DFT results

[rev-vdW-DF2] the reaction CH3Cl* → CH3* + Cl* on Si-terminated NbSi2(10-12) (remark: this method missed its lab check): intrinsic activation energy of the surface step, from the adsorbed reactant = 0.67 eV, transition-state energy relative to the gas-phase reactant = 0.25 eV